Calculated properties

Crystal  System  Functional  Remark  Core-level Y 3d binding-energy shift (relative to the same site in the perfect crystal) [eV]  Core-level Y 3d binding-energy shift (relative to the mean over Y's sites in the perfect crystal) [eV]  Initial-state part of the Y 3d shift (relative to the same site in the perfect crystal) [eV]  Final-state (screening) part of the Y 3d shift (relative to the same site in the perfect crystal) [eV]
cubic Y2O3  Al substitutional on Y (AlY), charge 0, on the Y site with 6 O at 2.25 to 2.33 Å, atom: Y with 6 O at 2.22 to 2.45 Å, 3.9 Å from the defect  r²SCAN ΔSCF  such values missed their lab check, which had only other elements  0.30  0.27  0.32  -0.02